Computed values

When the N_O–Zn_In center in bixbyite In2O3 (Ia-3, no. 206) (charge +3, spin 1/2, on the In site with 6 O at a mean 2.19 Å, about C1 symmetry, nucleus: In with 5 O at 2.07 to 2.17 Å, 3.69 Å from the atom with the most spin) is calculated with DFT-HSE06, the atomic spin population (Voronoi partitioning) is 0.001 electrons. We ran DFT-HSE06 on the Te_As–Va_Ga center in zinc-blende GaAs (F-43m, no. 216) (charge -1, spin 1/2, about Cs symmetry, nucleus: As with 3 Ga at 2.45 Å, with the most spin) (remark: sensitive to the k-mesh) and found that its atomic spin population (Voronoi partitioning) is 0.481 electrons, its l = 0 projected spin population in the atom's PAW sphere is 0.020 electrons, its local p-channel spin population (PAW-sphere projection) is 0.241 electrons and its N_d↑ − N_d↓ in the atom's PAW sphere is -0.001 electrons. When the Cd_Si defect in zinc-blende Si0.5Ge0.5 (an ordered alloy, charge -1, spin 1/2, about Cs symmetry, nucleus: Ge with 4 Si at 2.39 to 2.40 Å, 3.79 Å from the atom with the most spin) is calculated with PBEsol on HSE06 geometries (remark: sensitive to the k-mesh), the atomic spin population (Voronoi partitioning) is 0.025 electrons. When the Co_Si defect in sinoite (Si2N2O) (charge -1, spin 2, about C1 symmetry, nucleus: Si with 1 O at 1.59 Å and 3 N at 1.73 to 1.74 Å, 3.16 Å from the atom with the most spin) is calculated with DFT-HSE06, the atomic spin population (Voronoi partitioning) is 0.012 electrons, the l = 0 projected spin population in the atom's PAW sphere is 0.003 electrons, the local p-channel spin population (PAW-sphere projection) is 0.006 electrons and the N_d↑ − N_d↓ in the atom's PAW sphere is 0.006 electrons. We ran PBEsol on HSE06 geometries on the Mn_Ti defect in rutile (TiO2) (charge +1, spin 2, about C1 symmetry, nucleus: Ti with 6 O at 1.81 to 2.19 Å, 3.82 Å from the atom with the most spin, mean of 2 alike) (remark: a lower, rearranged state exists) and found that its atomic spin population (Voronoi partitioning) is -0.010 electrons. We ran PBEsol on HSE06 geometries on the Va_Ga–H_i center in 3C-GaP (charge -1, spin 1/2, about Cs symmetry, nucleus: P with 3 Ga at 2.32 to 2.34 Å, 3.67 Å from the atom with the most spin, mean of 2 alike) and found that its atomic spin population (Voronoi partitioning) is 0.062 electrons. When the Pd_Si defect in 4H-SiC (P63mc, no. 186) (4H polytype, charge +1, spin 1/2, on the hexagonal site of Si, about C3v symmetry, nucleus: Si with 4 C at 1.88 to 1.89 Å, 4.63 Å from the atom with the most spin, mean of 3 alike) is calculated with PBEsol on HSE06 geometries, the atomic spin population (Voronoi partitioning) is 0.004 electrons. We ran DD-PBE0 on HSE06 geometries on the Sr_Hf–Cu_i center in monoclinic HfO2 (P21/c, no. 14) (charge +2, spin 1/2, about C1 symmetry, nucleus: Hf with 7 O at 2.01 to 2.45 Å, 2.04 Å from the atom with the most spin) and found that its atomic spin population (Voronoi partitioning) is -0.014 electrons. We ran DD-PBE0 on HSE06 geometries on the Ga_Al–Y_Al center in alpha-Al2O3 (R-3c, no. 167) (charge -1, spin 1/2, about C1 symmetry, nucleus: Y with 6 O at 2.03 to 2.34 Å, part of the defect, 2.75 Å from the atom with the most spin) (remark: this charge is never the stable one) and found that its atomic spin population (Voronoi partitioning) is 0.071 electrons. When S on O's site next to Sn on Si's site in alpha-quartz SiO2 (P3221) (charge +3, spin 1/2, about C1 symmetry, nucleus: Si with 4 O at 1.57 to 1.75 Å, 2.95 Å from the atom with the most spin) is calculated with DFT-HSE06, the atomic spin population (Voronoi partitioning) is 0.002 electrons and the N_d↑ − N_d↓ in the atom's PAW sphere is 0.001 electrons. We ran r²SCAN on HSE06 geometries on the Be_C defect in C (Fd-3m, no. 227) (charge 0, spin 1, about Cs symmetry, nucleus: C with 3 C at 1.50 to 1.52 Å and 1 Be at 1.61 Å, 2.74 Å from the atom with the most spin) and found that its atomic spin population (Voronoi partitioning) is 0.068 electrons. We ran r²SCAN on HSE06 geometries on the Cl_O–Mg_Zr center in baddeleyite (ZrO2) (charge -2, spin 1/2, on the O site with 3 Zr at a mean 2.09 Å, about C1 symmetry, nucleus: Zr with 7 O at 2.05 to 2.29 Å, 3.29 Å from the atom with the most spin) and found that its atomic spin population (Voronoi partitioning) is 0.040 electrons. We ran DD-PBE0 on HSE06 geometries on the Ge_La–Ge_La center in hexagonal La2O3 (charge -1, spin 1/2, about C1 symmetry, nucleus: La with 7 O at 2.33 to 2.88 Å, 3.81 Å from the atom with the most spin) (remark: this charge is never the stable one) and found that its atomic spin population (Voronoi partitioning) is 0.008 electrons. When the B_Si–Va_O center in hafnon (HfSiO4) (charge 0, spin 1/2, about Cs symmetry, nucleus: Hf with 7 O at 2.10 to 2.26 Å, with the most spin) is calculated with DD-PBE0 on HSE06 geometries, the atomic spin population (Voronoi partitioning) is 0.330 electrons. We ran r²SCAN on HSE06 geometries on the Mn_Ga–Si_Ga center in wurtzite GaN (charge +1, spin 2, about Cs symmetry, nucleus: Si with 4 N at 1.75 to 1.79 Å, part of the defect, 3.2 Å from the atom with the most spin) and found that its atomic spin population (Voronoi partitioning) is 0.010 electrons. We ran DD-PBE0 on HSE06 geometries on N on O's site next to a vacancy of O in cubic Y2O3 (Ia-3) (charge +2, spin 1/2, about C1 symmetry, nucleus: Y with 5 O at 2.22 to 2.34 Å and 1 N at 2.39 Å, 2.39 Å from the atom with the most spin) and found that its atomic spin population (Voronoi partitioning) is -0.002 electrons. When the Zn_Si–Ni_i center in c-Si (charge -1, spin 1/2, about Cs symmetry, nucleus: Si with 4 Si at 2.33 to 2.45 Å and 1 Ni at 2.34 Å, 2.34 Å from the atom with the most spin, mean of 2 alike) is calculated with DD-PBE0 on HSE06 geometries, the atomic spin population (Voronoi partitioning) is 0.004 electrons. When the Ca_Al–Si_Al center in w-AlN (charge +1, spin 1/2, about C1 symmetry, nucleus: Si with 4 N at 1.72 to 1.79 Å, part of the defect, 5.26 Å from the atom with the most spin) is calculated with r²SCAN on HSE06 geometries, the atomic spin population (Voronoi partitioning) is 0.000 electrons. When the La_Zr–Sc_Hf center in ordered Hf0.5Zr0.5O2 (Pc, no. 7) (polar orthorhombic phase, Hf and Zr in alternate (001) planes, charge -1, spin 1/2, about C1 symmetry, nucleus: La with 8 O at 2.30 to 2.93 Å, part of the defect, 2.31 Å from the atom with the most spin) is calculated with PBEsol on HSE06 geometries (remark: this charge is never the stable one), the atomic spin population (Voronoi partitioning) is 0.037 electrons. We ran DD-PBE0 on HSE06 geometries on P on In's site next to P on In's site in zinc-blende InP (F-43m) (charge -1, spin 1/2, about C1 symmetry, nucleus: P with 3 In at 2.54 to 2.56 Å and 1 P at 2.70 Å, 2.7 Å from the atom with the most spin) (remark: this charge is never the stable one) and found that its atomic spin population (Voronoi partitioning) is 0.177 electrons. When Hf on Si's site next to Mg on Si's site in β-Si3N4 (P63/m) (charge -1, spin 1/2, about Cs symmetry, nucleus: Si with 4 N at 1.64 to 1.77 Å, 3.43 Å from the atom with the most spin, mean of 2 alike) is calculated with DD-PBE0 on HSE06 geometries, the atomic spin population (Voronoi partitioning) is 0.000 electrons. When the Ag_Zn–Va_O center in wurtzite ZnO (P63mc, no. 186) (charge +2, spin 1/2, about Cs symmetry, nucleus: Ag with 3 O at 2.04 to 2.13 Å, part of the defect and with the most spin) is calculated with r²SCAN on HSE06 geometries, the atomic spin population (Voronoi partitioning) is 0.342 electrons. When the Cu_Ge defect in diamond-cubic Ge (Fd-3m, no. 227) (at the measured lattice, charge 0, spin 1/2, about Cs symmetry, nucleus: Ge with 1 Cu at 2.36 Å and 3 Ge at 2.43 to 2.48 Å, 2.36 Å from the atom with the most spin, mean of 2 alike) is calculated with DD-PBE0 on HSE06 geometries (remark: probably depends on the cell's size; sensitive to the k-mesh), the atomic spin population (Voronoi partitioning) is 0.097 electrons. When the Ag_Mg defect in MgO (Fm-3m, no. 225) (charge +1, spin 1, about Oh symmetry, nucleus: Ag with 6 O at 2.15 Å, part of the defect and with the most spin) is calculated with PBEsol on HSE06 geometries, the atomic spin population (Voronoi partitioning) is 0.721 electrons. We ran r²SCAN on HSE06 geometries on the Sb_Ge–Va_Ge center in tetragonal GeO2 (charge -2, spin 1/2, about C1 symmetry, nucleus: Sb with 6 O at 1.86 to 2.04 Å, part of the defect, 4.44 Å from the atom with the most spin) and found that its atomic spin population (Voronoi partitioning) is 0.000 electrons.